Simulation summary

At the r2SCAN meta-GGA level, tetragonal V5W2Al (space group I4/mmm) shows a mean net atomic charge of V from Bader analysis of 0.48 e, a mean net atomic charge of W from Bader analysis of -1.23 e and a mean net atomic charge of Al from Bader analysis of 0.04 e.
According to r2SCAN meta-GGA, La3CuAl4 (space group Pmmn) has an absorption cross section per unit volume of a small sphere in water from 400 to 700 nm of 17 μm²/μm³ and an absorption cross section per unit volume of a small sphere in water from 700 to 1350 nm of 4.4 μm²/μm³.
According to HSE06 hybrid DFT, monoclinic Eu3Sc2Sb3O14 (space group Cm) has a calculated minimum direct band gap of 0.21 eV.
According to r2SCAN meta-GGA, monoclinic CaZn3Ga2 (space group C2/m) has a hyperbolic bandwidth of 0.00 eV and an interband ε_2 averaged over 800–2500 nm of 38.
According to r2SCAN meta-GGA, orthorhombic Sr3Ca4Ag4 (space group Immm) has a hyperbolic bandwidth of 0.00 eV and an interband ε_2 averaged over 800–2500 nm of 32.
According to HSE06 hybrid DFT, CsCr3F9 (space group P6/mmm) has a calculated energy band gap of 0.00 eV.
According to r2SCAN+rVV10, Na3Sm2TmSe6 (space group C2/m) has a hole effective mass along the b axis of 0.66 m_e, an a-axis hole effective mass of 0.66 m_e and an effective hole mass along the ab-plane normal of 1.9 m_e.
According to r2SCAN meta-GGA, cubic HfCu2Ag (space group Fm-3m) has a DOS at E_F of 0.55 per eV per atom.